Computed values

defect chalcopyrite HgIn2Te4 in I-4, gap: G0W0 by r2SCAN+rVV10 with the gap of G0W0@r2SCAN, with independent particles → highest principal refractive index n_max (λ → ∞) 3.04, effective single-oscillator energy 3.7 eV
SrSiN₂ in P2₁/c, monoclinic by r2SCAN+rVV10 with the gap of HSE06, with independent particles → highest principal refractive index n_max (λ → ∞) 2.08, effective single-oscillator energy 8.9 eV